Simulation summary

Calculations on a HfOs contact on Cd₂SeTe(110) with r2SCAN yield an interfacial energy γ of 0.57 J m-2.
With r2SCAN, we obtain for PtGe2 on CdSe(000-1) an interfacial energy γ of 0.92 J m-2.
Calculations on a TiZn₃ contact on GaAs(100) with r2SCAN yield an interfacial energy γ of 0.50 J m-2.
With r2SCAN, we obtain for a RuSb contact on 4H-SiC(0001̄) an interfacial energy γ of 1.21 J m-2.
With r2SCAN, we obtain for a Zr₂Pd contact on InAlAs₂(110) an interfacial energy γ of -0.08 J m-2.
Calculations on a Ta contact on AlN(101̄0) with r2SCAN yield an interfacial energy γ of 2.08 J m-2.
With r2SCAN, we obtain for a Pt₂Ga₃ contact on Si(110) an interfacial energy γ of 0.53 J m-2.
With r2SCAN, we obtain for Sm on β-Ga2O3(100) an interfacial energy γ of -9.26 J m-2.
With r2SCAN, we obtain for PdSi on AlN(10-10) an interfacial energy γ of 1.91 J m-2.
Calculations on a TiRe contact on β-Ga₂O₃(2̄01) with r2SCAN yield an interfacial energy γ of -0.43 J m-2.
With r2SCAN, we obtain for a TiSi₂ contact on CdZnTe₂(110) an interfacial energy γ of 1.24 J m-2.
Calculations on a ZrB₁₂ contact on ZnTe(001) with r2SCAN yield an interfacial energy γ of 1.53 J m-2.
Calculations on a Pt₃In contact on Ga₂AsP(110) with r2SCAN yield an interfacial energy γ of 0.02 J m-2.
Calculations on an Y₃Si₅ contact on BAs(001) with r2SCAN yield an interfacial energy γ of 0.14 J m-2.
Calculations on a TiSb contact on Ga₂AsSb(110) with r2SCAN yield an interfacial energy γ of 0.58 J m-2.
With r2SCAN, we obtain for a TaGe₂ contact on Ge(111) an interfacial energy γ of 1.47 J m-2.
Calculations on an Ir₂Si contact on Si(100), with interfacial Zr with r2SCAN yield an interfacial energy γ of -0.46 J m-2.
Calculations on an α-FeSi₂ contact on 3C-SiC(110) with r2SCAN yield an interfacial energy γ of 2.62 J m-2.
With r2SCAN, we obtain for a ScPd contact on GaN(101̄0) an interfacial energy γ of -0.50 J m-2.
Calculations on a TiSi contact on Si(100), with interfacial Ca with r2SCAN yield an interfacial energy γ of 1.33 J m-2.
With r2SCAN, we obtain for Zr2Ga on ZnO(10-10) an interfacial energy γ of -3.11 J m-2.
With r2SCAN, we obtain for a RhSn contact on Ge(111) an interfacial energy γ of 0.30 J m-2.
Calculations on a CoGa₃ contact on diamond(110) with r2SCAN yield an interfacial energy γ of 3.76 J m-2.
Calculations on a K contact on Si(100) with r2SCAN yield an interfacial energy γ of 0.14 J m-2.
With r2SCAN, we obtain for W2B on InAs(001) an interfacial energy γ of 1.89 J m-2.
With r2SCAN, we obtain for Er3Si5 on Si(111), with segregated O an interfacial energy γ of -1.36 J m-2.
With r2SCAN, we obtain for a Zr₂Cu contact on GaAs(110) an interfacial energy γ of -0.58 J m-2.
Calculations on a Ti₃SiC₂ contact on GaN(101̄0) with r2SCAN yield an interfacial energy γ of -0.54 J m-2.
Calculations on Ti5Ge3 on β-Ga2O3(001) with r2SCAN yield an interfacial energy γ of -1.58 J m-2.
With r2SCAN, we obtain for ZrB2 on 4H-SiC(000-1) an interfacial energy γ of 1.42 J m-2.
Calculations on an α-FeSi₂ contact on ZnS(110) with r2SCAN yield an interfacial energy γ of 1.86 J m-2.
Calculations on a TaPd₃ contact on GaP(100) with r2SCAN yield an interfacial energy γ of 0.51 J m-2.